- the reaction WF6* + Si* → WF5* + SiF* on W(110): RPBE//rev-vdW-DF2 (remark: an adsorbed state has a lower form, perhaps behind a barrier) E_TS − E_IS, with the reactants adsorbed separately as the initial state 0.65 eV
- cubic RhSi in P213, cubic, free-standing [111] NW (diameter 1.04 nm), 54 atoms per repeat, as Rh27Si27, 300 K, current along the wire: RPBE on rescaled r2SCAN geometries (remark: not checked against measurements; partly reconstructed from the ideal cut) conductance in the ballistic limit 0.987 G₀, Sharvin conductance per unit cross section G_Sh/A 0.0874 ×10¹⁵ S/m², Sharvin conductance per unit area relative to the bulk value 0.832, conductivity relative to bulk at the same constant relaxation time 0.166
- a-InGaZnO4, Zn atom (neighbours O at 1.90, 1.96, 2.02 and 2.14 Å; nearest metal In at 2.82 Å; 1.96 Å from the defect) at an O vacancy (charge +2; the missing O was bonded to 1 In and 3 Zn; nearest metals Zn at 2.0 Å, In at 2.2 Å, Zn at 2.4 Å, Zn at 2.7 Å and Zn at 3.3 Å): r2SCAN (remark: not checked against measurements; a learned potential made the glass; includes a lasting rearrangement of the glass; without the cell's charged background, about 0.2 eV higher per unit of positive charge; with the core hole its sign may differ) Zn 1s binding energy shift without final-state effects, relative to the Zn average in the defect-free film 0.59 eV, change in the atom's initial-state Zn 1s binding energy on introducing the defect 0.55 eV
- Al- and Ta-codoped o-Hf0.5Zr0.5O2 (Pca2₁), Al at 12.5% and Ta at 12.5% of the cation sublattice, stress-free, one quasi-random Hf12Zr12Al4Ta4O64 cell, single domain, axis 1 the long one and 3 along the polarization as counted from fluorite: r2SCAN (remark: not checked against measurements; the polar phase is strongly distorted; functionals disagree widely) effective piezoelectric coefficient d33,f of a clamped film along c -7.85 pm/V
- amorphous ternary oxide containing gallium and zinc in a mole ratio of 1 to 1, O atom (bonded to 1 Ga and 2 Zn at 1.83 to 1.97 Å) (the higher in coupling of 2 such), defect-free, quenched sample 1: r2SCAN with semicore states (remark: such values missed their lab check; a learned potential made the glass) ¹⁷O QCC (C_Q) 4.06 MHz
- surface reaction CCCHCC(a) → CHCC(a) + C2(a) on (Sc,Si)-terminated ScSi(010) in the c < a < b axis convention: optB88-vdW//rev-vdW-DF2 (remark: the same calculation in rev-vdW-DF2 missed its lab check) forward activation barrier from the adsorbed reactant 1.20 eV
- amorphous SiO2 with 4.1 Si-CH3 groups/nm², F atom (in C5H2F6O2; bonded to C; one of 6 alike) of reacted hexafluoroacetylacetone (enol) (turned into C6H5F6O2 (with CH3 from the slab, on Si)), coverage 0.69 per nm²: r2SCAN on r2SCAN+rVV10 geometries (remark: one small patch, and a learned potential made the glass; other products may be lower) Bader effective charge of fluorine in the ground state -0.67 e, q_Bader(F) with the core hole (hole charge included) 0.07 e, Bader electrons gained by the adsorbate upon core-hole creation (overestimates the charge transfer) 0.08, range of initial-state F 1s core-level shifts among like atoms (max − min) 0.54 eV
- a-InGaZnO (In:Ga:Zn = 4:1:1), Zn atom (bonded to 4 O at 1.89 to 2.09 Å), defect-free, quenched sample 4: LAK on r2SCAN geometries (remark: such values missed their lab check; a learned potential made the glass; the sign means little, as η is near 1) nuclear quadrupole coupling constant C_Q of ⁶⁷Zn -22.8 MHz
- a-InGaZnO (In:Ga:Zn = 4:2:3), In atom (neighbours O at 2.02, 2.10, 2.16, 2.18 and 2.20 Å; nearest metal Ga at 3.04 Å; 3.14 Å from the defect) at interstitial H (charge 0; as H on metal; nearest metals Zn at 1.8 Å, Ga at 2.6 Å, Zn at 2.8 Å, In at 2.8 Å and In at 3.1 Å): HSE06 on r2SCAN geometries (remark: a learned potential made the glass; the structure isn't a minimum in HSE06; this form is never the stable one in HSE06) site-projected s spin magnetisation (PAW sphere) -0.001 electrons, p-electron spin moment of the atom within its PAW sphere -0.001 electrons, atomic d spin population ρ_d within the PAW radius 0.000 electrons
- vapor-phase conversion of TaBr5 and SiH2Cl2 into TaBr4Cl and SiH2BrCl by exchange of ligands: ωB97M-V//ωB97X-D3(BJ) (remark: not checked against measurements) enthalpic barrier at 298 K from infinitely separated reactants along the singlet reaction path 62.8 kJ/mol
- polar orthorhombic (Pca21) ZrO2 with Ce on 6.25% of the cation sites, (001) film at +3% biaxial strain, one quasi-random Zr30Ce2O64 cell: r2SCAN (remark: not checked against measurements) mean static k value at fixed strain 32.2, film k value (static, out-of-plane, fixed strain) 34.1, mean optical dielectric constant 5.13, static dielectric tensor component ε_11 at fixed strain, with 1 along the long axis a 23.2, b-axis static k value at fixed strain 39.4, polar-axis (c) static dielectric constant, strain-clamped 34.1
- adsorbed MoO on Mo(110) with preadsorbed C at 7.1 atoms/nm², 1.12 nm² cell: optB88-vdW//rev-vdW-DF2 (remark: the same calculation in rev-vdW-DF2 missed its lab check on clean surfaces; the surface itself rearranges; the layer rearranges into a higher form than its reference, and a lower one may exist; the layer has a lower arrangement that the search missed; the search may have missed a lower arrangement of the layer; may include a further rebuilding of the surface) formation energy relative to Mo(s), H2O(g) and H2(g) -2.28 eV, adsorption energy relative to that on the clean surface (positive = destabilized) -1.87 eV
- gaseous RuCl2(CO)2, name: dicarbonyldichlororuthenium: ωB97M-V//ωB97X-D3(BJ) ground-state multiplicity 1
- antiparallel bilayer of WSi2N4 with its upper layer shifted 1/6 of the cell's long diagonal from AbBcBbA AcCbCcA stacking, sites lettered from the bottom, anions in capitals, AbBcBbA BaAcAaB is at 1/3: r2SCAN+rVV10 (remark: not checked against measurements) energy relative to AbBcBbA BaAcAaB stacking 52.90 meV per unit cell, distance from the top atomic plane of the lower layer to the bottom atomic plane of the upper layer 3.223 Å
- Mo in place of one Ta atom 0.8 Å below the Si-terminated TaSi2(10-12) surface: rev-vdW-DF2 (remark: this method missed its lab check on pure metals) Mo_Ta defect formation energy with chemical potentials from solid Mo and solid Ta -0.06 eV, E_seg (vs. equivalent site 4.2 Å deep, negative when this site is preferred) -0.24 eV
- rutile-structured TiO2, (100) film clamped to the lattice of IrO2, space group Pnn2, the ideal rutile cell's axes: PBEsol on r2SCAN+rVV10 geometries (remark: this method missed its lab check) optical dielectric constant along the a axis 7.41, high-frequency relative permittivity ε_∞ in the b direction 7.30, c-axis electronic dielectric constant 7.39
- Co solute atom in the [001]-tilt Σ5 (210) symmetric grain boundary of bcc Nb, substituting on the most compressed Nb site, one solute atom per 0.98 nm²: r2SCAN (remark: this method missed its lab check; the two sides sheared, so it depends on the coverage) energy of the segregated solute minus that of the solute on a substitutional site in bulk Nb -0.42 eV
- Sc-substituted polar orthorhombic Hf0.25Zr0.75O2 with Sc on 6.25% of cation sites and 1.56% of the O sites vacant to compensate it, stress-free, one quasi-random Zr23Hf7Sc2O63 cell: r2SCAN (remark: not checked against measurements) B_VRH 206 GPa, G_H 103 GPa
- m-ZrO2, Mg_Zr-C_O, charge +2, at a 3-fold site of O, C1 symmetry, local vibrational mode: the 3rd highest of 3: r2SCAN (remark: its lab check passed, but had no case like this; may lie within the host's longitudinal optical band) harmonic frequency ω 827 cm^-1, harmonic LVM frequency (defect carbon as ¹³C instead of ¹²C) 820 cm^-1
- beta-Si3N4 in P63/m, interstitial C, charge +1, spin 1/2, about C1 symmetry, nucleus: Si with 4 N at 1.71 to 1.89 Å, 2.74 Å from the atom with the most spin: HSE06 (remark: the isotropic part lacks core polarization) ²⁹Si HFC A_xx (principal value of smallest magnitude) -49.2 MHz, ²⁹Si hyperfine parameter A_2 (principal values ordered by magnitude) -49.7 MHz, ²⁹Si HF tensor principal value A_ii (largest in magnitude) -57.6 MHz
- bare Ru(0001), butylamine adsorbed, 1.01 nm² cell: r2SCAN+rVV10 adsorption energy of the intact molecule, negative when bound -1.85 eV
- one Ag atom on substrate-free monolayer 1H-MoS2 with a Mo-centred vacancy including three of its first-shell S atoms (cut from the top face): HSE06+rVV10 on r2SCAN+rVV10 geometries (remark: not checked against measurements; leaving the opening costs more) ΔE‡ for downward passage through the sheet, relative to the landing site on the upper face 0.33 eV, permeation barrier through the sheet from the lower side, relative to the adsorption site where the atom lands 0.29 eV
- amorphous ternary oxide containing indium and gallium in a mole ratio of 1 to 5, Ga atom (bonded to 4 O; 3.69 Å from the defect) at interstitial H (charge +1; as a hydroxyl; nearest metals Ga at 2.3 Å, Ga at 2.6 Å, Ga at 2.6 Å, Ga at 2.7 Å and Ga at 2.9 Å): LAK on r2SCAN geometries (remark: such values missed their lab check; a learned potential made the glass; the sign means little, as η is near 1) C_Q (e²qQ/h) of ⁷¹Ga -13.0 MHz
- Re in P63/mmc, dissolved Cu: optB86b-vdW on r2SCAN geometries (remark: the same calculation in r2SCAN missed its lab check on differences between solutes) Q_vac (equilibrium, from the most stable site) 4.96 eV
- tetragonal ZrO2:Gd,Nb (P42/nmc, 6.25% Gd and 6.25% Nb relative to all cations), stress-free, one quasi-random Zr28Gd2Nb2O64 cell: r2SCAN (remark: not checked against measurements) mean optical dielectric constant 5.09
- C2H5C5H4 overlayer on Co–Si-terminated CoSi(100), 1.17 nm² cell: optB88-vdW//rev-vdW-DF2 (remark: not checked against measurements) average formation energy per adsorbate with respect to CH4 and H2 gases, 0.9 adsorbates/nm² 5.55 eV, average formation energy per adsorbate with respect to CH4 and H2 gases, 1.7 adsorbates/nm² 5.54 eV, average formation energy per adsorbate with respect to CH4 and H2 gases, 2.6 adsorbates/nm² 5.92 eV, average formation energy per adsorbate with respect to CH4 and H2 gases, 3.4 adsorbates/nm² 6.05 eV, average formation energy per adsorbate with respect to CH4 and H2 gases, 4.3 adsorbates/nm² 6.43 eV, average formation energy per adsorbate with respect to CH4 and H2 gases, 5.1 adsorbates/nm² 6.74 eV
- t-Hf0.5Zr0.5O2:Zn (P42/nmc) with 3.12% Zn on the cation sublattice and 1.56% charge-compensating V_O on the O sublattice, clamped to the polar phase's (111) plane at -2% biaxial strain, in its own lowest orientation, one quasi-random Zr16Hf15ZnO63 cell: HSE06 on r2SCAN+rVV10 geometries (remark: not checked against measurements; the tetragonal cell is distorted, and is tetragonal only on average) calculated electronic band gap (counting any defect levels) 5.56 eV
- reactant complex of the gas-phase abstraction Ru(CH2CHCHCH2)(PhEt) + H → Ru(cyclo[C(CHCH3)CHCHCHCHCH])(CH2CHCHCH2) + H2, doublet; PhEt: ethylbenzene: ωB97X-D3(BJ) C–H separation for the bond that undergoes scission in the reaction 1.10 Å, carbon-hydrogen bond order from Mayer analysis for the bond that the reaction breaks 0.94, interatomic distance for the H-H bond made in the reaction 4.15 Å, Mayer bond index for the H-H bond formed by the reaction 0.00
- aqueous [InF(OH)(H2O)4]⁺, octahedral, singlet: ωB97M-V/SMD//B3LYP-D4 with no outer waters IAO partial charge of In 1.68 e, intrinsic atomic orbital (IAO) partial charge of the F ligand -0.72 e, mean IAO fragment charge per aquo ligand 0.17 e, OH ligand charge (IAO) -0.62 e, IAO charge on the most positive H 0.441 e
- splitting of the germanium–hydrogen bond of Ge(SiH3)3–H (a cluster mimicking SiGe) by solvent water, 3 further explicit waters, in pure water, direct path with no adduct: ωB97M-V/SMD//B3LYP-D4 (remark: this method missed its lab check; ωB97M-V's barriers for Ge and SiGe are far above those from measured etch rates) gas-phase electronic energy term in the Gibbs free energy barrier ΔG‡ at 25 °C 255.2 kJ/mol, continuum solvation component of the Gibbs free energy barrier at 25 °C -91.8 kJ/mol, ZPE part of the Gibbs barrier (25 °C) -8.6 kJ/mol, thermal enthalpy correction to ΔG‡ (excluding ZPE) at 25 °C 1.7 kJ/mol, entropic contribution (−TΔS‡) to the Gibbs free energy of activation at 25 °C 40.1 kJ/mol
- OH-terminated disordered RuO2 layer on Ru(0001) at 3.8 OH/nm², modelling native ruthenium oxide, reaction O-[C4H12NSi]* + MoCl5 → O-MoCl4* + [C4H12NSi]Cl* at a full inhibitor layer of bis(dimethylamino)dimethylsilane (bound by SiMe2(NMe2)2 + H* → SiC4H12N* + C2H7N; 1.9 per nm²), less one molecule per cell,, 1.57 nm² cell, gas at 10 Pa: transition-state theory on r2SCAN+rVV10 (remark: not checked against measurements; a lower path may exist; from a constrained structure, not a true saddle; one patch of a glass that a learned potential made; with estimated vibrations) log10 of the reaction probability per surface collision at 400 °C -23.5
- gaseous InBr3(py), name: tribromo(pyridine)indium: ωB97M-V without VV10//ωB97X-D3(BJ) (remark: not checked against measurements) isotropic static electronic polarizability 24.6 Å³